When monoclinic F11 Zn1 Zr2 (C2/c) is calculated with r2SCAN, the energy of formation is -3.4 eV per atom.
When monoclinic N5 Ti4 V1 (C2/m) is calculated with r2SCAN, the elastic constant (C44) is 184 GPa, the elastic constant (C55) is 196 GPa, the elastic constant (C66) is 226 GPa, the elastic constant (C15) is -9.8 GPa, the elastic constant (C25) is -22.2 GPa and the elastic constant (C35) is 36.3 GPa.
When monoclinic ordered GeTe0.5S0.5 (P2_1/m) is calculated with r2SCAN shifted to the HSE06 gap, the theoretical onset above band gap is 0.33 eV and the onset of direct absorption at 10 per μm is 1.33 eV.
When C3H6KNO5 (P21/c) is calculated with r2SCAN+rVV10, the gap slope with pressure is -51.0 meV/GPa, the theoretical gap slope with log volume is 1.27 eV, the theoretical least direct gap slope with log volume is 1.19 eV and the hydrostatic bulk modulus is 24.9 GPa.
We ran r2SCAN+rVV10 on cubic As1 Cl1 O5 Rb6 (F-43m) and found that its electrons per atom (filled shells, Rb 4p) is 6.0, its band centre from the valence band top (filled shells, Rb 4p) is -10.78 eV, its electrons per atom (filled shells, As 4s) is 0.5, its band centre from the valence band top (filled shells, As 4s) is -8.50 eV, its electrons per atom (filled shells, As 4p) is 1.2 and its band centre from the valence band top (filled shells, As 4p) is -5.09 eV.
When monoclinic Nb2 Ti3 Zr2 (C2/m) is calculated with r2SCAN, the electrons per atom (filled shells, Zr 4d) is 3.2, the band centre from the Fermi level (filled shells, Zr 4d) is -1.53 eV, the electrons per atom (filled shells, Ti 3d) is 2.8, the band centre from the Fermi level (filled shells, Ti 3d) is -1.17 eV, the electrons per atom (filled shells, Nb 4d) is 4.5 and the band centre from the Fermi level (filled shells, Nb 4d) is -1.41 eV.
When Ac3Cu2AlO9 (P-3m1) is calculated with HSE06, the theoretical least direct gap is 2.02 eV and the theoretical band gap with spin-orbit coupling is 1.74 eV.
We ran r2SCAN on orthorhombic As1 Ga2 Ta5 (Fmmm) and found that its colour CIELAB (L*) is 77, its colour CIELAB (a*) is 0.00, its colour CIELAB (b*) is 2 and its colour CIELAB (C*) is 2.
When SrMgPt4 (F-43m) is calculated with r2SCAN, the mean Bader basin volume (Sr) is 16.0 Å³, the mean Bader basin volume (Mg) is 7.1 Å³ and the mean Bader basin volume (Pt) is 22.1 Å³.
We ran r2SCAN on cubic Ba2 O6 Pt1 Zn1 (Fm-3m) and found that its wavelength (dip in reflectance) is 550 nm and its reflectance (dip in reflectance) is 9 %.
We ran r2SCAN on tetragonal Cr1 Mo1 V2 (P4/mmm) and found that its interband ε2 (0.5 eV) is 47, its interband ε2 (0.75 eV) is 41, its interband ε2 (1 eV) is 38, its interband ε2 (1.25 eV) is 41, its interband ε2 (1.5 eV) is 34 and its interband ε2 (2 eV) is 33.
We ran r2SCAN on CsBeAsO4 (Pna21) and found that its bulk modulus is 56 GPa.
We ran r2SCAN+rVV10 on monoclinic Ag1 In1 Se6 Sn2 (C2/c) and found that its energy of formation is -0.4 eV per atom.
We ran r2SCAN on monoclinic As2 P1 Se3 Y6 (C2/m) and found that its shear modulus is 53.8 GPa, its Young's modulus is 132 GPa, its Poisson ratio is 0.23, its density is 5.46 g/cm³, its hydrostatic bulk modulus is 81.9 GPa and its universal anisotropy index is 0.71.
When RbPmTe2 (R-3m) is calculated with r2SCAN+rVV10, the volume is 38 Å³ per atom.
When Rb2Tl2Br5 (Ima2) is calculated with r2SCAN+rVV10, the mean Bader basin volume (Rb) is 30.9 Å³, the mean Bader basin volume (Tl) is 29.8 Å³ and the mean Bader basin volume (Br) is 42.7 Å³.